DFT results

r2SCAN gives MnFe3 in Fm-3m an absorption of a small sphere in water (400 to 700 nm) of 17 μm²/μm³ and an absorption of a small sphere in water (700 to 1350 nm) of 7.6 μm²/μm³.